DFT results

Task: estimate the r²SCAN result for tetragonal Sc2Hf2ZrN5(110) in I4/mmm.
Answer: work function 2.08 eV

Task: estimate the RPBE result for monoclinic NiIn3(010) in Cm (no spin).
Answer: work function 3.98 eV

Task: estimate the r²SCAN result for rhombohedral Ni4Al7Se2(0001) in R-3m (no spin).
Answer: work function 3.49 eV

Q: What does rev-vdW-DF2 give for trigonal ScTe2(0001) in P-3m1?
A: The work function is 5.82 eV.

Task: estimate the r²SCAN result for orthorhombic Ti2O(101) in Pnnm.
Answer: work function 3.19 eV

Q: What does r²SCAN give for the (11-20) surface of NiPt3Al6 in P3m1 (no spin)?
A: The work function is 4.86 eV.

Q: What does r²SCAN give for tetragonal Mg3Pd4Si(110) in P4/mmm?
A: The work function is 4.16 eV.

Task: estimate the r²SCAN result for tetragonal ZrCuH(101) in P4/nmm.
Answer: work function 4.20 eV

Task: estimate the r²SCAN result for cubic Laves phase YCo2(311) in Fd-3m.
Answer: work function 3.32 eV

Task: estimate the r²SCAN result for CaBe2Ge2-type TbIr2Si2(103).
Answer: work function 4.31 eV

Q: What does r²SCAN give for orthorhombic Tm3Pd3Ga8(001) in Immm?
A: The work function is 3.98 eV.

Q: What does r²SCAN give for cubic Y2AgGa(331) in Fm-3m?
A: The work function is 3.30 eV.

Q: What does r²SCAN give for the (11-22) surface of Ti3N in P6322?
A: The work function is 3.27 eV.

Task: estimate the GGA-PBEsol result for CsCl-type TiRe(221).
Answer: work function 4.24 eV

Task: estimate the r²SCAN result for the (11-1) surface of Pd5B2 in C2/c.
Answer: work function 4.84 eV

Q: What does r²SCAN give for tetragonal Ba2Ag2O5(102) in P42/m?
A: The work function is 3.56 eV.

Task: estimate the r²SCAN result for orthorhombic LiNi3Sn2(001) in Pnnm (no spin).
Answer: work function 4.34 eV

Task: estimate the r²SCAN result for orthorhombic PrNiSn3(101) in Cmmm (no spin).
Answer: work function 3.84 eV

Task: estimate the r²SCAN result for cubic Mo3Ru(310) in Pm-3n.
Answer: work function 4.39 eV

Q: What does r²SCAN give for tetragonal Sc5Pd4Pt5ZnSn4(110) in I-4?
A: The work function is 4.00 eV.

Task: estimate the r²SCAN result for tetragonal Pd2HgAl(001) in P4/mmm.
Answer: work function 3.85 eV

Q: What does r²SCAN give for the (0001) surface of PdNb9S16 in P-3m1?
A: The work function is 5.22 eV.

Task: estimate the r²SCAN result for orthorhombic Pd6Hg2Sb(110) in Cmmm.
Answer: work function 4.63 eV

Q: What does GGA-PBEsol give for orthorhombic Sm4Re3Al5(010) in C2221?
A: The work function is 3.90 eV.

Task: estimate the r²SCAN result for the (010) surface of GaIr2O6 in Cmmm.
Answer: work function 6.68 eV

Task: estimate the r²SCAN result for hexagonal HgScHf2N2(10-10) in P63/mmc.
Answer: work function 3.72 eV

Task: estimate the GGA-PBEsol result for cubic La2Pt2O7(211) in Fd-3m.
Answer: work function 4.66 eV

Q: What does r²SCAN give for orthorhombic TiNiGe(112) in Pnma (no spin)?
A: The work function is 4.54 eV.

Q: What does r²SCAN give for the (310) surface of CoBe12 in I4/mmm (no spin)?
A: The work function is 4.47 eV.

Q: What does r²SCAN give for monoclinic Ti3Pd2AuBN2(103) in P2/m?
A: The work function is 4.06 eV.

Task: estimate the r²SCAN result for hexagonal TcBe3(11-20) in P63/mmc.
Answer: work function 5.06 eV

Task: estimate the r²SCAN result for monoclinic Mg6AgGa3(31-1) in P21/m.
Answer: work function 3.82 eV